First-principles data

Formula & Symmetry & Method & Remark & Oxygen adsorption energy calculated with the RPBE functional [eV] & Carbon adsorption energy calculated with the RPBE functional [eV] & DFT-RPBE ΔΔE_ads(C − O) [eV] \\
\hline
Mg2NiIn8(001) & P4/mmm & RPBE & relaxed again to a volume 9% larger than its try's & -0.65 & 3.42 & 4.07 \\